Q: What does mBEEF give for NiAs-type AlP (P6_3/mmc) (at 2 GPa)?
A: The atomic volume is 15.5 A^3/atom.

Task: estimate the HSE06 hybrid DFT result for Fe5Si (Cmmm).
Answer: ΔHf -0.15 eV atom⁻¹

Task: estimate the SevenNet-l3i5 (machine-learned potential) result for AgAuO4Sr2 (C2/m).
Answer: atomic volume 16.3 A^3/atom

Q: What does DFT (PBEsol) give for AlGaMgSSeTe2 (P1) (+1% biaxial strain in the (010) plane)?
A: The static k value is 10.1.

Q: What does PET-OMat-S (machine-learned potential) give for TaNbP2 (Pmm2)?
A: The K0 is 196 GPa.

Task: estimate the SCAN result for AlGa2InO6 (Cm).
Answer: average electron effective mass 0.27 mₑ

Task: estimate the DFT (PBEsol) result for Ir2Nb3Ti3 (R32).
Answer: resistivity ρ at 300 K 29.3 micro-ohm cm

Q: What does GFN1-xTB (tight binding) give for h-BN (P63/mmc) (-2.4% biaxial strain in the (0001) plane)?
A: The elastic strain energy is 38.48 meV per atom and the half-trace of the in-plane stress tensor (compression negative) is -29.18 GPa.

Q: What does HSE06 hybrid DFT give for CN2Ta3 (Amm2)?
A: The theoretical bandgap energy is 0.00 eV.

Task: estimate the vdW-DF result for Hf2N2Se (Immm).
Answer: theoretical bandgap energy 1.98 eV

Q: What does r2SCAN+rVV10 give for CaHg2Mg2 (I4/mmm)?
A: The ΔHf is -0.36 eV atom⁻¹.

Q: What does DFT (PBEsol) give for Br3ClCsLi2Rb (Amm2)?
A: The atomic volume is 30.9 A^3/atom.

Task: estimate the LDA+SOC result for TiTaAlC (P63mc).
Answer: theoretical bandgap energy 0.00 eV

Q: What does AM05 give for post-perovskite MgO3Si (+2% uniaxial strain along [010], other dimensions held)?
A: The theoretical lowest direct bandgap is 4.694 eV.
Measurements on unstrained MgO3Si (enstatite, Pbca) find a band gap of 8.8 eV (300 K, normal-incidence specular reflectance).

Task: estimate the DFT-LDA result for CuInSTe (Cc).
Answer: ΔHf -0.40 eV atom⁻¹

Q: What does r2SCAN+D3(BJ) give for TiZrSnS6 (Cm)?
A: The atomic volume is 21.9 A^3/atom.

Q: What does rVV10 give for Mo3S4Se2Te2W (P3m1) (remark: without LO-TO splitting)?
A: The highest Γ-point phonon frequency is 420 cm⁻¹.

Task: estimate the r2SCAN+rVV10 result for Hf2S3 (R-3m).
Answer: mass per unit volume 7.493 g/cc, avg. NN distance rNN 2.540 angstrom, a-axis length 3.641 angstrom, c 26.24 angstrom and Hf-site bond length averaged over the 6 nearest neighbours 2.552 angstrom

Q: What does PET-OMat-S+D3(BJ) (machine-learned potential) give for CaGeS4Zn (I-4)?
A: The second-order elastic constant C44 is 23.92 GPa, the Poisson's ratio νH in the Hill approximation is 0.284, the longitudinal sound velocity vl (polycrystalline) is 4.473 km/s, the transverse sound velocity vt of the polycrystalline aggregate is 2.457 km/s and the elastic Debye temperature θD is 293.0 K.

Task: estimate the HSE06 hybrid DFT result for C2TaY (R-3m).
Answer: ΔHf -0.63 eV atom⁻¹

Task: estimate the PET-OMat-S (machine-learned potential) result for Al8Ca3Y (P3m1).
Answer: K0 60 GPa

Q: What does r2SCAN-L give for rock-salt ScSe?
A: The density of states N(E) averaged over approximately EF ± 0.2 eV is 0.645 states/eV per atom and the mean Fermi speed is 6.217 10⁵ m/s.

Q: What does r2SCAN meta-GGA give for AuHNaPS4 (P1)?
A: The mass per unit volume is 3.374 g/cc, the avg. NN distance rNN is 1.983 angstrom, the a-axis length is 6.211 angstrom, the cell parameter along the b axis is 6.283 angstrom, the c is 6.364 angstrom and the average distance from Au to its 2 nearest neighbors is 2.301 angstrom.

Q: What does BLYP give for Ba2MgS2Cl2 (I4/mmm)?
A: The atomic volume is 29.8 A^3/atom.